Simulation summary

r2SCAN+rVV10 run on Ba-Al-Bi compound BaAlBi2 (P4/nmm, No. 129) finished: spectral position of the reflectivity minimum = 640 nm, reflectance at the dip = 35 %
r²SCAN run on γ-Ce3Al finished: spectral width of the indefinite-permittivity range = 0.00 eV, mean imaginary part of the interband dielectric function from 800 to 2500 nm = 56